Calculated properties

Within HSE, an AsGaIn≡As• centre near the interface of Al2O3 on As-terminated In0.5Ga0.5As(001) (1.4 Å into the In0.5Ga0.5As from interface 2, the lower As-terminated (001) face of In0.5Ga0.5As against Al2O3, total charge 0, reaction: As-H + H′2 → As-H′ + HH′) (remark: one path at one site in one model; an end point may not be fully relaxed; more than one step, with one saddle converged; the path dips below its start; not checked against measurements) is found to have an activation energy of the forward reaction of 0.88 eV.

Within HSE, a Si dangling bond (backed by three Si, a centre of the Pb family) near the interface of SiO2 on fully strained Si0.75Ge0.25(110) (a_∥ = a_Si) (0.7 Å into the Si0.75Ge0.25 from interface 2, total charge 0, reaction: Si-H + H2O → Si-OH + H2) (remark: one path at one site in one model; the bonds that change differ from those named; the reactants have a lower arrangement; not checked against measurements) is found to have an activation energy of the forward reaction of 1.23 eV.

Within HISS, Ge dangling-bond defect of the Ge_2O≡Ge type near the interface of HfO2 on Ge(001) (0.4 Å into the Ge from interface 2, the lower (001) face of Ge against HfO2, total charge -1, reaction: Ge-H + H in a bond of the channel → bare Ge + H2) (remark: one path at one site in one model; the bonds that change differ from those named; may include a change elsewhere in the stack; the reactants have a lower arrangement; not checked against measurements) is found to have an activation energy of the forward reaction of 0.93 eV.

a regular Zn-O bond near the interface of amorphous Al2O3 on ZnO(11-20) (0.1 Å into the ZnO from interface 1, total charge 0, reaction: Zn-O + H2 → Zn-H + H-O) was studied in HSE (remark: one path at one site in one model; the reactants have a lower arrangement; not checked against measurements), where its activation energy of the forward reaction equals 0.16 eV and its reaction energy equals -0.26 eV.

Within r²SCAN, oxygen vacancy near the SiO2/GaN(1-100) interface (0.7 Å into the amorphous SiO2 from interface 1, total charge 0, reaction: the O vacancy + H2 → 2 H on its cations) (remark: one path at one site in one model; an end point may not be fully relaxed; more than one step, with one saddle converged; not checked against measurements) is found to have an activation energy of the forward reaction of 1.68 eV.

Within HISS, a-La2O3/a-SiO2 interface with a nearby oxygen vacancy (5.9 Å into the amorphous SiO2 from interface 1, total charge 0, reaction: Si-Si + HF → Si-F + H-Si) (remark: one path at one site in one model; an end point may not be fully relaxed; not checked against measurements) is found to have an activation energy of the forward reaction of 1.13 eV, a reverse barrier of 2.96 eV and a reaction energy of -1.83 eV.

Within HSE, the Si dangling bond with one Ge, one O and one Si neighbour near the interface of HfO2/SiO2 on (001)-oriented Si0.75Ge0.25 strained to Si (0.6 Å into the Si0.75Ge0.25 from interface 1, the upper (001) face of Si0.75Ge0.25 against SiO2, total charge -1, reaction: Si-H + H in a bond of the channel → bare Si + H2) (remark: one path at one site in one model; the bonds that change differ from those named; only one step of a longer route, starting from an intermediate; this method missed its lab check) is found to have an activation energy of the forward reaction of 1.24 eV, a reverse barrier of 0.82 eV and a reaction energy of 0.42 eV.

Within HISS, Si dangling-bond defect of the Si_2O≡Si type near the interface of Al2O3 on Si(001) (0.6 Å into the Si from interface 2, the lower (001) face of Si against Al2O3, total charge 0, reaction: Si-F + H2O → Si-OH + HF) (remark: one path at one site in one model; an end point may not be fully relaxed; not checked against measurements) is found to have an activation energy of the forward reaction of 2.06 eV.

Within r²SCAN, a Ge dangling bond (backed by two Ge and one Si) near the interface of SiO2 on relaxed Si0.25Ge0.75(001) (0.5 Å into the Si0.25Ge0.75 from interface 2, total charge 0, reaction: Ge• + HCl → Ge-Cl + H) (remark: one path at one site in one model; a route with other bond changes is lower; not checked against measurements) is found to have an activation energy of the forward reaction of 1.23 eV and a reverse barrier of 0.06 eV.

an In dangling bond (backed by two As and one O) near the interface of Al2O3 on In-terminated InAs(001) (0.7 Å into the InAs from interface 2, the lower cation-terminated (001) face of InAs against Al2O3, total charge 0, reaction: In• + NH3 → In-NH2 + H) was studied in r2SCAN+rVV10 (remark: one path at one site in one model; the released atom ends up bonded, not free; more than one step, with one saddle converged; a carrier stays in the bands, so the reacting atoms have another charge; not checked against measurements), where its activation energy of the forward reaction equals 2.17 eV and its reverse barrier equals 1.02 eV.

an O vacancy near the interface of SiO2 on Si0.5Ge0.5(001) strained to Si (5.7 Å into the amorphous SiO2 from interface 1, total charge 0, reaction: Si-Si + H2 → Si-H + H-Si) was studied in RPBE (remark: one path at one site in one model; the reactants have a lower arrangement; not checked against measurements), where its activation energy of the forward reaction equals 1.78 eV and its reaction energy equals -1.07 eV.

Within HISS, a Si dangling bond (backed by three Si, a model of the Pb1 centre) near the interface of interface model 2 of SiO2 on Si(001) (1.1 Å into the Si from interface 2, total charge 0, reaction: Si• + H2O → Si-OH + H) (remark: one path at one site in one model; the released atom ends up bonded, not free; not checked against measurements) is found to have an activation energy of the forward reaction of 1.08 eV, a reverse barrier of 0.89 eV and a reaction energy of 0.19 eV.

an O vacancy near the interface of SiO2 on Ge(001) (0.5 Å into the amorphous SiO2 from interface 1, total charge 0, reaction: Si-Ge + H2 → Si-H + H-Ge) was studied in RPBE (remark: one path at one site in one model; an end point may not be fully relaxed; may include a change elsewhere in the stack; more than one step, with one saddle converged; the path dips below its start; the reactants have a lower arrangement; not checked against measurements), where its activation energy of the forward reaction equals 1.06 eV.

a Ga dangling bond (backed by three N) near the interface of SiO2 on the polar faces of Al0.25Ga0.75N (0.6 Å into the Al0.25Ga0.75N from interface 1, the metal face, (0001), of Al0.25Ga0.75N against SiO2, total charge 0, reaction: among the atoms of Ga• + H2O, a step that breaks Ga-O and O-H and forms Al-O, Ga-H, Ga-O and Ga-O) was studied in RPBE (remark: one path at one site in one model; a more direct path may be much lower; may include a change elsewhere in the stack; the reactants have a lower arrangement; not checked against measurements), where its activation energy of the forward reaction equals 1.47 eV.

Within r²SCAN, a Si dangling bond (backed by three Si, a centre of the Pb family) near the interface of HfO2/SiO2 on Si(110) (0.6 Å into the Si from interface 4, the lower (110) face of Si against SiO2, total charge 0, reaction: Si• + H2 → Si-H + H) (remark: one path at one site in one model; the released atom ends up bonded, not free; the same calculation in HSE06 missed its lab check) is found to have an activation energy of the forward reaction of 0.88 eV, a reverse barrier of 0.83 eV and a reaction energy of 0.05 eV.

Within r2SCAN+rVV10, a Ga DB (Sb_2O back-bonded) near Al2O3/GaSb(001) with Ga termination (0.2 Å into the GaSb from interface 1, the upper cation-terminated (001) face of GaSb against Al2O3, total charge 0, reaction: Ga• + HF → Ga-F + H) (remark: one path at one site in one model; the released atom ends up bonded, not free; an end point may not be fully relaxed; the climb out of an intermediate well exceeds this barrier; a higher saddle may be missing; more than one step, with one saddle converged; the path dips below its start; the reactants have a lower arrangement; not checked against measurements) is found to have an activation energy of the forward reaction of 0.74 eV.

Within r²SCAN, the •Ge≡Ge3 defect near the GeO2/Ge(001) interface (1.5 Å into the Ge from interface 2, total charge 0, reaction: Ge-H + HF → Ge-F + H2) (remark: one path at one site in one model; the reactants have a lower arrangement; not checked against measurements) is found to have an activation energy of the forward reaction of 1.69 eV and a reaction energy of 0.06 eV.

Within r²SCAN, Si dangling-bond defect of the Si_2O≡Si type near the interface of HfO2 on Si(001) (0.6 Å into the Si from interface 2, the lower (001) face of Si against HfO2, total charge 0, reaction: Si-H + HF → Si-F + H2) (remark: one path at one site in one model; not checked against measurements) is found to have an activation energy of the forward reaction of 1.12 eV, a reverse barrier of 2.38 eV and a reaction energy of -1.26 eV.

Within r2SCAN+rVV10, an O vacancy near the interface of amorphous Al2O3 on amorphous SiO2 (0.9 Å into the amorphous SiO2 from interface 1, total charge 0, reaction: Si-Si + a free H atom → Si• + H-Si, or a bridge of H) (remark: one path at one site in one model; the start is hardly a minimum; the reactants have a lower arrangement; not checked against measurements) is found to have an activation energy of the forward reaction of 0.00 eV and a reaction energy of -0.38 eV.

Within HSE, an In DB (neighbors: 2 P, 1 O) near the Al2O3/InP(001) interface (In-terminated InP) (0.4 Å into the InP from interface 2, the lower cation-terminated (001) face of InP against Al2O3, total charge 0, reaction: In-H → H in one of that atom's back bonds) (remark: one path at one site in one model; the bonds that change differ from those named; not checked against measurements) is found to have an activation energy of the forward reaction of 1.21 eV.

Within HISS, an O dangling bond with three Hf back bonds close to the interface of amorphous HfO2 on monolayer MoS2 (1.4 Å into the amorphous HfO2 from interface 2, total charge 0, reaction: O-H + H′2 → O-H′ + HH′) (remark: one path at one site in one model; more than one step, with one saddle converged; not checked against measurements) is found to have an activation energy of the forward reaction of 1.11 eV and a reverse barrier of 1.11 eV.

Within HISS, an O vacancy near the interface of SiO2 on polar 4H-SiC surfaces (3.5 Å into the amorphous SiO2 from interface 1, the Si face, (0001), of 4H-SiC against SiO2, total charge 0, reaction: Si-Si + HF → Si-F + H-Si) (remark: one path at one site in one model; only one step of a longer route, starting from an intermediate; not checked against measurements) is found to have an activation energy of the forward reaction of 0.87 eV, a reverse barrier of 3.75 eV and a reaction energy of -2.88 eV.

Within HSE, a missing O atom near the interface of noncrystalline Al2O3 with the β-Ga2O3(-201) surface (6.0 Å into the β-Ga2O3 from interface 2, total charge +1, reaction: H in the O vacancy → the vacancy + H on a nearby anion) (remark: one path at one site in one model; not checked against measurements) is found to have an activation energy of the forward reaction of 1.86 eV, a reverse barrier of 0.94 eV and a reaction energy of 0.92 eV.

a regular Hf-O bond near the interface of amorphous HfO2 on amorphous SiO2 (0.9 Å into the amorphous HfO2 from interface 2, total charge 0, reaction: Hf-O + H2 → Hf-H + H-O) was studied in r²SCAN (remark: one path at one site in one model; the bonds that change differ from those named; not checked against measurements), where its activation energy of the forward reaction equals 1.38 eV, its reverse barrier equals 0.57 eV and its reaction energy equals 0.81 eV.